Simulation summary

Crystal	Symmetry	Functional	Remark	E_form [eV atom⁻¹]
InSc2YN	No. 123	r2SCAN+D3(BJ)-ATM	-	-1.26
Sc2RuCd2	I4/mmm	BLYP	doubtful: it relaxed to a cell whose proportions differ from the given one's by over 8%	-0.46
In3LiSb2Te2	No. 115	r²SCAN	-	-0.51
TaLuSe4	No. 13	LDA	doubtful: it includes the strain energy of another functional's geometry	-1.02
ordered Mg0.5Zn0.5La2	No. 123	GGA-PBEsol	-	-0.10
PdZr2P3	No. 115	r2SCAN+SOC	-	-1.02
ZrSn2SSe5	P3m1	r²SCAN	doubtful: it includes the strain energy of another functional's geometry	-0.84
Ru2Mo	No. 187	PET-OMAD-S (machine-learned potential)	-	0.05
CdAg2SiSeTe3	No. 8	GGA-PBEsol	-	-0.16
Y2BaS3	No. 164	r²SCAN	-	-2.33
Cu2AgPd3	No. 164	GGA-PBEsol	-	-0.06
Rh2CoY2Ge	No. 12	PET-OMat-S (machine-learned potential)	-	-0.72